Simulation summary

formula	system	method	remark	charge-state transition level (+1/−1) under the CBM [eV]
single N-for-O substitution in an amorphous InGaZnO4 model obtained by cooling at 3 K ps⁻¹	oxygen position formerly bound to one zinc (1.97 Å) and three indium atoms (2.10, 2.27, 2.45 Å)	HSE06	a learned potential made the glass; not checked against measurements, and a related check on crystals missed; the RPA puts such levels lower in energy; one site in one model	0.81